Computed values

compound, space group, method, remark, result
C2/c PrNbO4(010) on Cmcm Ta3N5(110), -, r²SCAN+rVV10, -, work of separation 1.44 J/m²; shortest distance across 2.08 Å; interface dipole -0.913 eV
film of Cr3Si(100) on Pd(100), -, r²SCAN+rVV10, -, work of separation 4.53 J/m²; shortest distance across 2.35 Å; contact potential -0.259 eV
Fm-3m NaF(100) on Pca21 HfO2(100), -, r²SCAN+rVV10, -, work of separation 0.853 J/m²; shortest distance across 2.13 Å; interface dipole -2.63 eV
Fm-3m Au(110) on C2/m Sc2Si2O7(010), -, r²SCAN+rVV10 with HSE06 band edges, this method failed a lab check: a barrier's change between two metals on one substrate, electron barrier 3.04 eV; hole barrier 3.34 eV
film of PbI2(0001) [4H polytype] on CuGaSe2(110), -, r²SCAN+rVV10, -, work of separation 0.190 J/m²; shortest distance across 3.70 Å; interface dipole -0.0829 eV
"F-43m GaSb(110) on I4/mmm OsAl2(001), fit 3", -, r²SCAN+rVV10 with HSE06 band edges, -, valence offset (film less substrate) 0.653 eV; conduction offset (film less substrate) 0.233 eV
GaSe on Sb2Te3, -, HSE06 with r²SCAN's spin-orbit shift, -, calculated lower sheet's gap 0.718 eV; calculated upper sheet's gap 2.98 eV
film of PtSi(100) on Th(111), -, r²SCAN+rVV10, -, work of separation 3.57 J/m²; shortest distance across 2.93 Å; contact potential 1.54 eV
CoV on amorphous Al2O3, -, r²SCAN with HSE06 band edges, a learned potential made the glass; doubtful, hole barrier 4.39 eV
Y6C3Se2, C2/m, DFT (r2SCAN), the magnetic order is undecided, net moment 0.09 μB/atom
Sr3SiO5(101)/cubic BN(110) junction, -, r²SCAN+rVV10 with HSE06 band edges, -, valence offset (film less substrate) 0.00327 eV; conduction offset (film less substrate) -0.177 eV
film of Xe(100) on BaSnO3(100), -, r²SCAN+rVV10, -, work of separation 0.238 J/m²; shortest distance across 3.80 Å; interface dipole 0.115 eV